Computed values

With SevenNet-l3i5 (machine-learned potential), we obtain for a neutral Pt interstitial in Y4PtGa3 in P1 (32-atom cell, from the pure elements) a ΔE_f of -0.1 eV.